DFT results

## hydroxylated monoclinic HfO2(-111) with terminal and bridging OH densities of 2.3 and 2.3 nm⁻² respectively, band of the skeletal bend at Hf bonded to seven O (mixed with the Mo-C stretch of C bonded to Mo and O; one mode per cell) at the reacting site after the step Mo(CO)6 → Mo(CO)5* + CO, A_cell = 1.3 nm²
DFT (PBEsol) results
remark: not checked against measurements; the product may have lower forms; rough, from few k-points
total in-plane IR intensity per cell (both components added): 83 km/mol

## Hf2Si in I4/mcm, interstitial Hf
RPBE + dilute-defect thermodynamics results
remark: not checked against measurements
E_f,eff (low T, stoichiometric composition): 7.37 eV

## Ti2CN in I41/amd, W migration by the vacancy mechanism, an ordered alloy, on Ti's site, paired with a vacancy of Ti
PBEsol on r²SCAN geometries results
remark: the same calculation in r2SCAN missed its lab check
activation energy for diffusion with a frozen-in vacancy concentration: 4.51 eV

## Sn at the Mo(110)/TiN(001) coincidence interface, substitutional at the most loosely packed Mo site, 0.84 nm² per solute, 12:10 supercell matching, rotation 26.2°, in-plane strain in TiN of -1.9% and -4.1%
r2SCAN meta-GGA results
remark: not checked against measurements; an idealized interface, with no sites tried inside the TiN
energy of the segregated solute minus that of the solute on a substitutional site in bulk Mo: -0.17 eV

## CH3CH2CH3(ads) on Co(0001)
r²SCAN+rVV10//rev-vdW-DF2 results
remark: the same calculation in rev-vdW-DF2 missed its lab check on binding energies
harmonic-oscillator adsorption free energy at 10 Pa, 200 °C: 0.64 eV
harmonic-oscillator adsorption free energy at 10 Pa, 300 °C: 0.86 eV
harmonic-oscillator adsorption free energy at 10 Pa, 400 °C: 1.07 eV

## two-atom system of uncharged Sc and Ag in free space, lowest-energy state found, with respect to the isolated atoms
scalar-relativistic CCSD(T) results
remark: not checked against measurements
interaction energy at a separation of 0.7 Å: 556.1 eV
interaction energy at a separation of 0.8 Å: 325.1 eV
interaction energy at a separation of 0.9 Å: 198.6 eV
interaction energy at a separation of 1 Å: 125.7 eV
interaction energy at a separation of 1.1 Å: 81.22 eV
interaction energy at a separation of 1.2 Å: 53.04 eV

## the aqueous equilibrium [CeCl(H2O)7]³⁺ ⇌ [CeCl(OH)(H2O)6]²⁺ + H⁺
r²SCAN-D4/SMD//B3LYP-D4 with no outer waters and a literature proton hydration energy results
remark: the same calculation in ωB97M-V/SMD missed its lab check; the method's mean absolute error on like measurements is 4.0 log units
pKa value at 25 °C: -7.4

## gas-phase dissociative ionization e⁻ + TaCl5(NMe3) → TaCl4(NMe3)⁺ + Cl + 2 e⁻
ωB97M-V//ωB97X-D3(BJ) results
remark: not checked against measurements
thermochemical reaction threshold ΔE(0 K): 10.05 eV